First-principles data

Within r2SCAN meta-GGA, C(O)-C(O) in beta-gallium oxide [C2/m] (charge +1, at a 3-fold site of O, Ci symmetry, atom: one of the defect's two C, with 1 C and 2 Ga as neighbours) is found to have a largest eigenvalue of the on-site force-constant matrix (all other atoms held fixed) of 61.9 eV/Å², a middle eigenvalue of the on-site force-constant matrix with all other atoms held fixed of 15.7 eV/Å² and a self-force constant along the softest principal axis with the rest of the lattice frozen of 7.20 eV/Å². Within r2SCAN meta-GGA, F on O's site in alpha-Al2O3 [R-3c] (charge -1, C1 symmetry, atom: the defect's F, with 2 Al as neighbours) is found to have a largest eigenvalue of the on-site force-constant matrix (all other atoms held fixed) of 21.2 eV/Å², a middle eigenvalue of the on-site force-constant matrix with all other atoms held fixed of 11.1 eV/Å² and a self-force constant along the softest principal axis with the rest of the lattice frozen of 8.12 eV/Å². Within r2SCAN meta-GGA, N on O's site next to P on Ge's site in α-quartz GeO2 [P3121] (charge 0, C1 symmetry, atom: the defect's N, with 1 P and 1 Ge as neighbours) is found to have a largest eigenvalue of the on-site force-constant matrix (all other atoms held fixed) of 66.1 eV/Å², a middle eigenvalue of the on-site force-constant matrix with all other atoms held fixed of 15.3 eV/Å² and a self-force constant along the softest principal axis with the rest of the lattice frozen of 4.76 eV/Å². Si(Hf)-Si(Hf) in monoclinic hafnium oxide (charge +1, C1 symmetry, atom: the defect's Si with the shorter distance to its nearest O, with 4 O as neighbours) was studied in r2SCAN meta-GGA, where its largest eigenvalue of the on-site force-constant matrix (all other atoms held fixed) equals 40.9 eV/Å², its middle eigenvalue of the on-site force-constant matrix with all other atoms held fixed equals 40.0 eV/Å² and its self-force constant along the softest principal axis with the rest of the lattice frozen equals 27.4 eV/Å².